DFT results

bare Ta(110), surface Ta atom (bonded to 10 Ta, and to 3 C and Ru of the adsorbate; 0.1 Å above the adsorbate-free surface's top heavy atom) beside reacted Ru(EtCp)2 (split into C14H17Ru (on Ta) and H (on Ta)), coverage 0.81 per nm²
functional: RPBE ΔSCF on r2SCAN+rVV10 geometries
remark: its lab check passed, but had no case like this; other products may be lower
Ta 4f7/2 binding energy (referenced to the Fermi level, calibrated to one measured line): 22.20 eV
Ta 4f7/2 chemical shift referenced to the substrate's own Ta 4f7/2 line: 0.63 eV